Computed values

At the optB86b-vdW on r2SCAN geometries level, Zn dissolved in hexagonal palladium silicide [P-62m] (element-rich limits at μi = μi(pure element) or where a vacancy formation energy reaches zero, other compounds neglected) (remark: not checked against measurements; this route is in doubt) shows an equilibrium activation energy of diffusion as an interstitial, from its most stable site (Pd-rich) of 4.82 eV and an equilibrium activation energy of diffusion as an interstitial, from its most stable site (Si-rich) of 3.57 eV.